Computed values

CF2 on GaN(10-10) with each top-layer Ga capped by one F and each top-layer N by one H, molecular adsorption, coverage 1.01 nm⁻² by rev-vdW-DF2//r2SCAN+rVV10 (remark: not checked against measurements; at best metastable, as a reacted form is lower in r2SCAN+rVV10; a bond of the surface opens) → E_ads (negative for stable adsorption) -0.92 eV
H2O2 precursor or reactant on an unpassivated monoclinic HfO2(001) surface, molecular adsorption, coverage 0.95 nm⁻² by ωB97M-V//r2SCAN+rVV10 (remark: the surface is metastable, as it has a lower form; at best metastable, as a reacted form is lower in r2SCAN+rVV10; a bond of the surface opens) → E_ads (negative for stable adsorption) -1.69 eV
NiCp(NO) adsorbed on Ni-terminated δ-Ni2Si(100) (axes b < a < c) precovered with 13.4 Si per nm², 1.05 nm² cell by r2SCAN+rVV10//rev-vdW-DF2 (remark: the same calculation in rev-vdW-DF2 missed its lab check on clean surfaces; an adsorbed state may be short-lived) → adsorption energy (negative values indicate binding) -3.28 eV
PH3 adsorbed on amorphous Ta2O5 with 4.7 OH per nm², coverage 0.79 per nm², intact by r2SCAN+rVV10 (remark: not checked against measurements; one small patch, and a learned potential made the glass; the surface is metastable, as it has a lower form) → E_ads (negative for stable adsorption) -0.57 eV
atomic I adsorbed on Al-terminated θ-CuAl2(001) precovered with 6.8 CH3 per nm², slab cell with a surface area of 1.46 nm² by rev-vdW-DF2 (remark: this method missed its lab check on clean surfaces; the surface itself rearranges; the layer rearranges into a higher form than its reference, and a lower one may exist) → adsorption energy (negative values indicate binding) -2.42 eV, coverage-induced change in adsorption energy from the clean surface (positive if weaker) 0.43 eV
N2 adsorbed on bare Cu(100), coverage 0.99 per nm², intact by rev-vdW-DF2 (remark: the same calculation in r2SCAN+rVV10 missed its lab check) → E_ads (negative for stable adsorption) -0.15 eV
Si3H8 on Si-terminated MnP-type RhSi(011) (cell axes b < a < c) pre-covered with 12.6 Si/nm², slab cell with a surface area of 1.58 nm² by rev-vdW-DF2 (remark: this method missed its lab check on clean surfaces; the search may have missed a lower arrangement of the layer) → adsorption energy (negative values indicate binding) -0.58 eV
Hf(NEtMe)4 adsorbed on bare bixbyite Y2O3(111), molecular adsorption, coverage 0.52 nm⁻² by rev-vdW-DF2//r2SCAN+rVV10 (remark: not checked against measurements) → E_ads (negative for stable adsorption) -2.72 eV
NH3 adsorbed on Rh(211) precovered with 1.7 hfac per nm², 1.78 nm² cell, hfac: hexafluoroacetylacetonate by RPBE//rev-vdW-DF2 (remark: the same calculation in rev-vdW-DF2 missed its lab check on clean surfaces; the layer has a lower arrangement that the search missed; the search may have missed a lower arrangement of the layer) → adsorption energy (negative values indicate binding) -1.02 eV
MoF5 adsorbed on Mo(110) precovered with 14.3 Al per nm², 1.12 nm² cell by r2SCAN+rVV10//rev-vdW-DF2 (remark: the same calculation in rev-vdW-DF2 missed its lab check on clean surfaces; an adsorbed state may be short-lived; it may split as it lands) → adsorption energy (negative values indicate binding) -4.24 eV, coverage-induced change in adsorption energy from the clean surface (positive if weaker) 0.28 eV
C2H4/In0.5Ga0.5As(110), clean surface, molecular adsorption, coverage 0.69 nm⁻² by RPBE-D3//r2SCAN+rVV10 (remark: the same calculation in r2SCAN+rVV10 missed its lab check; the alloy is an ordered stand-in) → E_ads (negative for stable adsorption) -0.41 eV
MoF6 on C-type (bixbyite) In2O3(111) after fluorination to 3.4 bridging F per square nanometre, molecular adsorption, coverage 0.56 nm⁻² by HSE06-D3//r2SCAN+rVV10 (remark: not checked against measurements; at best metastable, as a reacted form is lower in r2SCAN+rVV10; a bond of the surface opens) → E_ads (negative for stable adsorption) -1.57 eV
SiH3(NMe2) adsorbed on α-quartz SiO2(0001) with 9.7 F per nm², molecular adsorption, coverage 0.70 nm⁻² by rev-vdW-DF2//r2SCAN+rVV10 (remark: not checked against measurements) → E_ads (negative for stable adsorption) -0.26 eV
SiH2(NHtBu)2 adsorbed on hydroxylated wurtzite ZnO(0001), with 5.6 bridging OH per nm², molecular adsorption, coverage 0.69 nm⁻² by HSE06-D3//r2SCAN+rVV10 (remark: not checked against measurements; the slab has an unscreened polarization field; a bond of the surface opens) → E_ads (negative for stable adsorption) -2.34 eV
Ir(hfac)(CO)2 adsorbed on Ir(111) precovered with 5.6 CO per nm², 1.61 nm² cell, hfac: hexafluoroacetylacetonate by r2SCAN+rVV10//rev-vdW-DF2 (remark: the same calculation in rev-vdW-DF2 missed its lab check on clean surfaces) → adsorption energy (negative values indicate binding) -2.41 eV, coverage-induced change in adsorption energy from the clean surface (positive if weaker) 1.21 eV
RuCp2 adsorbed on Ru(10-15) precovered with 11.8 H per nm², slab cell with a surface area of 1.69 nm² by rev-vdW-DF2 (remark: this method missed its lab check on clean surfaces; an adsorbate's ring lies on the surface, and has nearly left its metal) → adsorption energy (negative values indicate binding) -2.27 eV
SiMe4 adsorbed on fluorinated anatase TiO2(101), with 5.2 terminal F and 5.2 bridging F per nm², molecular adsorption, coverage 0.86 nm⁻² by HSE06-D3//r2SCAN+rVV10 (remark: not checked against measurements) → E_ads (negative for stable adsorption) -0.45 eV
AlI3 adsorbed on Al-terminated γ-TiAl(110) precovered with 8.8 Cl per nm², slab cell with a surface area of 1.37 nm² by rev-vdW-DF2 (remark: this method missed its lab check on clean surfaces; the surface itself rearranges; the layer rearranges into a higher form than its reference, and a lower one may exist; the layer has a lower arrangement that the search missed; the search may have missed a lower arrangement of the layer; may include a further rebuilding of the surface; the layer is metastable) → adsorption energy (negative values indicate binding) -1.35 eV
MgCp2 adsorbed on hydroxylated β-Ga2O3(010), with 5.8 terminal OH and 5.8 bridging OH per nm², molecular adsorption, coverage 0.73 nm⁻² by r2SCAN+rVV10 (remark: not checked against measurements; partly dissociated, with a bond stretched by over 18%) → E_ads (negative for stable adsorption) -1.70 eV
acetic acid adsorbed on bare tetragonal SrTiO3(001), TiO2-ended, molecular adsorption, coverage 0.83 nm⁻² by rev-vdW-DF2//r2SCAN+rVV10 (remark: the real surface's reconstruction is left out; at best metastable, as a reacted form is lower in r2SCAN+rVV10) → E_ads (negative for stable adsorption) -1.00 eV
C2H4 adsorbed on bare θ-TaN(0001), ending in Ta, coverage 1.12 per nm², intact by rev-vdW-DF2 (remark: the same calculation in r2SCAN+rVV10 missed its lab check; the surface is metastable, as it has a lower form) → E_ads (negative for stable adsorption) -2.50 eV
Ru(CO)5 adsorbed on Al-terminated RuAl(100) precovered with 16.1 H per nm², 1.61 nm² cell by RPBE//rev-vdW-DF2 (remark: the same calculation in rev-vdW-DF2 missed its lab check on clean surfaces) → adsorption energy (negative values indicate binding) -0.60 eV, coverage-induced change in adsorption energy from the clean surface (positive if weaker) -0.19 eV
CH3(ads) on Al3Ti(110) with Al termination and a precoverage of 17.1 Al/nm², slab cell with a surface area of 1.4 nm² by optB88-vdW//rev-vdW-DF2 (remark: the same calculation in rev-vdW-DF2 missed its lab check on clean surfaces) → adsorption energy (negative values indicate binding) -2.01 eV, coverage-induced change in adsorption energy from the clean surface (positive if weaker) -0.06 eV
CH3C(CH2)NH2 adsorbed on Co/Si-terminated CoSi2(110) by RPBE//rev-vdW-DF2 (remark: the same calculation in rev-vdW-DF2 missed its lab check) → adsorption energy (negative values indicate binding) -0.66 eV, formation energy relative to CH4(g), NH3(g) and H2(g) 2.99 eV
Cl adatom on Si-terminated tetragonal WSi2(112) at a N(CH3)2 precoverage of 4.0 nm⁻², slab cell with a surface area of 1.24 nm² by optB88-vdW//rev-vdW-DF2 (remark: the same calculation in rev-vdW-DF2 missed its lab check on clean surfaces) → adsorption energy (negative values indicate binding) -3.73 eV, coverage-induced change in adsorption energy from the clean surface (positive if weaker) 0.07 eV
MoF6 on the Si-terminated tetragonal MoSi2(112) surface at an initial Cl coverage of 6.5 atoms/nm², slab cell with a surface area of 1.24 nm² by r2SCAN+rVV10//rev-vdW-DF2 (remark: the same calculation in rev-vdW-DF2 missed its lab check on clean surfaces; the surface itself rearranges; the layer rearranges into a higher form than its reference, and a lower one may exist; may include a further rebuilding of the surface) → adsorption energy (negative values indicate binding) -1.46 eV
SiHMe3 adsorbed on bare β-Si3N4(0001), molecular adsorption, coverage 0.67 nm⁻² by r2SCAN+rVV10 (remark: not checked against measurements; the surface is metastable, as it has a lower form; at best metastable, as a reacted form is lower in r2SCAN+rVV10) → E_ads (negative for stable adsorption) -1.49 eV
CoCl2 adsorbed on the H-precovered (15.4 nm⁻²), Co/Si-terminated CoSi(100) surface, slab cell with a surface area of 1.17 nm² by r2SCAN+rVV10//rev-vdW-DF2 (remark: the same calculation in rev-vdW-DF2 missed its lab check on clean surfaces; the slab's lower magnetic state isn't used) → adsorption energy (negative values indicate binding) -2.27 eV, coverage-induced change in adsorption energy from the clean surface (positive if weaker) 1.17 eV
WCl5 adsorbed on the bare (111) facet of Ni, molecular adsorption, coverage 1.20 nm⁻² by rev-vdW-DF2 (remark: the same calculation in r2SCAN+rVV10 missed its lab check) → E_ads (negative for stable adsorption) -3.53 eV
CO adsorbed on zinc-blende ZnS(110), with one H2S for each top Zn, a third of them split into SH and H, coverage 0.82 per nm², intact by HSE06-D3//r2SCAN+rVV10 (remark: not checked against measurements; the surface is metastable, as it has a lower form) → E_ads (negative for stable adsorption) -0.22 eV
Si2H6 on a fluorinated rutile SnO2(110) slab with 4.7 terminal and 4.7 bridging F per square nanometre, molecular adsorption, coverage 0.78 nm⁻² by RPBE-D3//r2SCAN+rVV10 (remark: not checked against measurements; the gap nearly closes, so it's sensitive to the cell and method; depends on the slab's thickness; at best metastable, as a reacted form is lower in r2SCAN+rVV10) → E_ads (negative for stable adsorption) -0.31 eV
TaI5 adsorbate on the Al termination of Al3Ta(110) with an existing CH3CH(CH2)CH3 adlayer (3.6 CH3CH(CH2)CH3 nm⁻²), slab cell with a surface area of 1.4 nm² by optB88-vdW//rev-vdW-DF2 (remark: the same calculation in rev-vdW-DF2 missed its lab check on clean surfaces; the layer rearranges into a higher form than its reference, and a lower one may exist) → adsorption energy (negative values indicate binding) -0.88 eV